1. amorphous HfO2 with 6.7 OH per nm², reaction O-H* + Hf(NO3)4 → O-Hf(NO3)3* + HNO3 at a full inhibitor layer of butanethiol (bound by BuSH + OH* → C4H9S* + H2O; 3.3 per nm²), less one molecule per cell,, 1.19 nm² cell: optB88-vdW//r2SCAN+rVV10 (remark: not checked against measurements; a higher saddle may lie on the way; an unconfirmed saddle; one patch of a glass that a learned potential made) apparent barrier (transition state vs. separated reactants) -1.39 eV, barrier height measured from the adsorbed state 0.39 eV, transition-state energy difference between the inhibited and uninhibited surfaces (inhibited − uninhibited, each at its best site) 0.13 eV
2. bare TiN(100) slab, reaction MoO2(acac)2 → C10H13MoO6* + H* (by C-H scission, with the H going to the surface's N; MoO2(acac)2 = bis(acetylacetonato)dioxomolybdenum), supercell area of 1.78 nm²: r2SCAN+rVV10 (remark: this method missed its lab check on barriers; crowded by its periodic images; the adsorbed molecule has a nearly broken bond) barrier height measured from the adsorbed state 1.09 eV
3. clean Ru(10-10), reaction Hf(NMe2)4 → Hf(NMe2)3* + NMe2* (Hf(NMe2)4 = tetrakis(dimethylamido)hafnium) at a full inhibitor layer of (dimethylamino)trimethylsilane (bound by SiMe3(NMe2) → SiC5H14N* + ½ H2; 2.2 per nm²), A = 0.92 nm², P = 10 Pa: transition-state theory on optB88-vdW//r2SCAN+rVV10 (remark: not checked against measurements; an unconfirmed saddle; crowded by its periodic images; its electronic state is in doubt; r2SCAN+rVV10's magnetism here may be an artefact; the inhibitors move aside, over an unknown barrier; the product can fall back, so it assumes a further step that takes 1 s; with estimated vibrations) log10 of the site-normalised net rate (s⁻¹) at 150 °C, parallel reactions not considered -28.8, log10 of the site-normalised net rate (s⁻¹) at 250 °C, parallel reactions not considered -26.7, log10 of the site-normalised net rate (s⁻¹) at 350 °C, parallel reactions not considered -25.6
4. a-SiO2 (4.1 OH/nm²), reaction [C7H5O2]* + Ru(tmm)(CO)3 → [C7H5O2]Ru(tmm)(CO)2* + CO (Ru(tmm)(CO)3 = tricarbonyl(trimethylenemethane)ruthenium) at a full inhibitor layer of benzoic acid (bound by PhCOOH + OH* → C7H5O2* + H2O; 3.4 per nm²), A = 1.45 nm², P = 10 Pa: transition-state theory on optB88-vdW//r2SCAN+rVV10 (remark: not checked against measurements; one patch of a glass that a learned potential made; the slab has a lower form; with estimated vibrations) E_a(from adsorbed state, 250 °C) in the Arrhenius rate law 1.84 eV, log10 of the rate constant from the adsorbed state in s⁻¹ at 250 °C -5.8, log10(k_−1/s⁻¹) for the reverse step at 250 °C 8.5, log10 of the desorption rate constant of the gaseous product in s⁻¹ at 250 °C 13.0, log10 γ (γ = reaction probability per collision) at 250 °C -16.8
5. clean Cu(111), reaction [C8H17S]* + RuO4 → [C8H17S]ORuO3* at a full inhibitor layer of 1-octanethiol (bound by OctSH → C8H17S* + ½ H2; 6.1 per nm²), A = 1.48 nm², P = 10 Pa: transition-state theory on optB88-vdW//r2SCAN+rVV10 (remark: not checked against measurements; from a constrained structure, not a true saddle; the top may be a constrained point on the way into the layer; with estimated vibrations) log10 of the site-normalised net rate (s⁻¹) at 150 °C, parallel reactions not considered -20.1, log10 of the site-normalised net rate (s⁻¹) at 250 °C, parallel reactions not considered -16.2, log10 of the site-normalised net rate (s⁻¹) at 350 °C, parallel reactions not considered -13.4
6. clean W(110), reaction [C2H3O2]* + Hf(MeCp)2Me2 → Me* + [C2H3O2]Hf(MeCp)2Me* (Hf(MeCp)2Me2 = dimethylbis(methylcyclopentadienyl)hafnium) at a full inhibitor layer of acetic acid (bound by AcOH → C2H3O2* + ½ H2; 7.4 per nm²), less one molecule per cell,, A = 1.48 nm², P = 10 Pa: transition-state theory on r2SCAN+rVV10 (remark: not checked against measurements; from a constrained structure, not a true saddle; its electronic state is in doubt; with estimated vibrations) log10 of the prefactor of the reaction from the adsorbed state in s⁻¹ at 250 °C 11.3, log10 of the rate constant from the adsorbed state in s⁻¹ at 250 °C -25.9